Crystal  Symmetry  Case  Theory  Remark  Result
monoclinic hafnia  -  aluminum replacing hafnium, net magnetization 2 μB (q = +1), 1 μB (q = 0)  HISS  the same atoms are lower as another defect; the host also self-traps holes; such barriers missed their lab check, and real ones can be far lower  height of the crossing point above the initial-state minimum in the configuration coordinate diagram, hole capture at q = 0 0.02 eV; activation barrier for capture of a hole at charge 0, Marcus model 0.03 eV
β-silicon nitride  -  interstitial iron atom, net magnetization 3 μB (q = +1), 2 μB (q = 0)  r2SCAN meta-GGA  such barriers missed their lab check, and real ones can be far lower  classical electron trapping barrier from configuration-coordinate potential energy curves, defect charge +1 before capture 0.46 eV; ΔE_b for e⁻ capture (Marcus), initial charge state +1 0.37 eV
low quartz (silica)  -  iridium replacing silicon, spin magnetic moments of 0 and 1 μB in charge states +1 and 0, respectively, metastable in charge state 0  HISS  such barriers missed their lab check, and real ones can be far lower  height of the crossing point above the initial-state minimum in the configuration coordinate diagram, hole capture at q = 0 0.75 eV; activation barrier for capture of a hole at charge 0, Marcus model 0.35 eV
diamond cubic silicon  Fd-3m, No. 227  defect pair of an interstitial fluorine atom and a single vacancy, net magnetization 1 μB (q = 0), 2 μB (q = -1)  DD-r²SCAN  a lower electronic state was found; the spin is unsure; from an extrapolated curve; such barriers missed their lab check, and real ones can be far lower  classical electron trapping barrier from configuration-coordinate potential energy curves, defect charge 0 before capture 0.01 eV
monoclinic zirconium dioxide  -  germanium replacing zirconium, net magnetization 0 μB (q = 0), 1 μB (q = -1)  HISS  one charge is never the lowest (negative U); from an extrapolated curve; such barriers missed their lab check, and real ones can be far lower  classical electron trapping barrier from configuration-coordinate potential energy curves, defect charge 0 before capture 0.07 eV; ΔE_b for e⁻ capture (Marcus), initial charge state 0 0.04 eV
wurtzite AlN  P63mc  Ge on Al's site, net spin 1 μB at charge 0 and 0 μB at charge -1  DD-r²SCAN  one charge is never the lowest (negative U); one vibration describes it poorly; such barriers missed their lab check, and real ones can be far lower  classical electron trapping barrier from configuration-coordinate potential energy curves, defect charge 0 before capture 0.01 eV; ΔE_b for e⁻ capture (Marcus), initial charge state 0 0.00 eV; activation barrier for capture of a hole at charge -1, Marcus model 1.54 eV
4H-silicon carbide  -  defect pair of an interstitial hydrogen atom and a carbon-on-silicon antisite defect, hexagonal Si site, spin moment 0 μB in charge state +1 and 1 μB in charge state 0, metastable in charge state +1  HISS  such barriers missed their lab check, and real ones can be far lower  classical electron trapping barrier from configuration-coordinate potential energy curves, defect charge +1 before capture 2.40 eV; ΔE_b for e⁻ capture (Marcus), initial charge state +1 1.85 eV; height of the crossing point above the initial-state minimum in the configuration coordinate diagram, hole capture at q = 0 1.04 eV; activation barrier for capture of a hole at charge 0, Marcus model 1.04 eV
IGZO  P2/m, No. 10  defect pair of an interstitial hydrogen atom and a vacant oxygen site, ordered-cation cell, O site, neighbours 3 In + 1 Zn, d_avg = 2.12 Å, M = 1 μB (q = +2), M = 0 μB (q = +1), metastable at q = +1  DD-r²SCAN  one charge is never the lowest (negative U); the pair isn't bound at some charges; one vibration describes it poorly; from an extrapolated curve; such barriers missed their lab check, and real ones can be far lower  classical electron trapping barrier from configuration-coordinate potential energy curves, defect charge +2 before capture 0.03 eV
wurtzite gallium nitride  -  defect pair of a vacant nitrogen site and tin replacing gallium, net magnetization 0 μB (q = +2), 1 μB (q = +1)  HSE06 hybrid DFT  from an extrapolated curve; such barriers missed their lab check, and real ones can be far lower  classical electron trapping barrier from configuration-coordinate potential energy curves, defect charge +2 before capture 0.00 eV; ΔE_b for e⁻ capture (Marcus), initial charge state +2 0.00 eV; activation barrier for capture of a hole at charge +1, Marcus model 1.14 eV
beta-Ga2O3  C2/m  Tc on Ga's site, on the Ga site with 4 O neighbours at a mean 1.84 Å, net spin 1 μB at charge +3 and 2 μB at charge +2, in a metastable form at charge +2  HSE06 hybrid DFT  the host also self-traps holes; such barriers missed their lab check, and real ones can be far lower  height of the crossing point above the initial-state minimum in the configuration coordinate diagram, hole capture at q = +2 0.00 eV; activation barrier for capture of a hole at charge +2, Marcus model 0.00 eV
zinc-blende Si₀.₅Ge₀.₅  -  defect pair of a vacant germanium site and boron replacing silicon, alloy with ordered site occupancy, spin-only moment 1 μ_B at charge state 0, 0 μ_B at charge state -1  DD-r²SCAN  the same atoms are lower as another defect; the spin is unsure; a lower electronic state was found; from an extrapolated curve; such barriers missed their lab check, and real ones can be far lower  classical electron trapping barrier from configuration-coordinate potential energy curves, defect charge 0 before capture 2.21 eV
ordered Hf₀.₅Zr₀.₅O₂  Pc, No. 7  yttrium replacing hafnium, net magnetization 1 μB (q = 0), 0 μB (q = -1)  HSE06 hybrid DFT  the same atoms are lower as another defect; such barriers missed their lab check, and real ones can be far lower  classical electron trapping barrier from configuration-coordinate potential energy curves, defect charge 0 before capture 1.80 eV
c-indium(III) oxide  -  vanadium replacing indium, at the In site with 6 O neighbors (average distance 2.19 Å), spin moment 0 μB in the +2 charge state and 1 μB in the +1 charge state  HSE06 hybrid DFT  the host also self-traps holes; such barriers missed their lab check, and real ones can be far lower  height of the crossing point above the initial-state minimum in the configuration coordinate diagram, hole capture at q = +1 0.10 eV; activation barrier for capture of a hole at charge +1, Marcus model 0.05 eV
diamond-cubic germanium  Fd-3m, No. 227  substitutional yttrium dopant, net magnetization 0 μB (q = +1), 1 μB (q = 0)  DD-r²SCAN  it has rearranged away from the named sites; one charge is never the lowest (negative U); such barriers missed their lab check, and real ones can be far lower  height of the crossing point above the initial-state minimum in the configuration coordinate diagram, hole capture at q = 0 0.00 eV; activation barrier for capture of a hole at charge 0, Marcus model 0.00 eV
C  Fd-3m  vacancy of C, net spin 3 μB at charge -1 and 2 μB at charge -2  HSE06 hybrid DFT  from an extrapolated curve; such barriers missed their lab check, and real ones can be far lower  classical electron trapping barrier from configuration-coordinate potential energy curves, defect charge -1 before capture 0.43 eV
sapphire (aluminum oxide)  -  hafnium replacing aluminum, net magnetization 0 μB (q = -1), 1 μB (q = -2)  DD-r²SCAN  such barriers missed their lab check, and real ones can be far lower  classical electron trapping barrier from configuration-coordinate potential energy curves, defect charge -1 before capture 0.01 eV; ΔE_b for e⁻ capture (Marcus), initial charge state -1 0.02 eV
rutile TiO2  P42/mnm  Ag on Ti's site, net spin 0 μB at charge -1 and 1 μB at charge -2, in a metastable form at charge -2  r2SCAN meta-GGA  the spin is unsure; a lower electronic state was found; depends on the cell's size; the host also self-traps holes; such barriers missed their lab check, and real ones can be far lower  height of the crossing point above the initial-state minimum in the configuration coordinate diagram, hole capture at q = -2 0.00 eV; activation barrier for capture of a hole at charge -2, Marcus model 0.01 eV
wurtzite zinc oxide  P6₃mc, No. 186  nitrogen replacing oxygen, net magnetization 2 μB (q = +3), 1 μB (q = +2)  HSE06 hybrid DFT  one charge is never the lowest (negative U); from an extrapolated curve; such barriers missed their lab check, and real ones can be far lower  classical electron trapping barrier from configuration-coordinate potential energy curves, defect charge +3 before capture 0.04 eV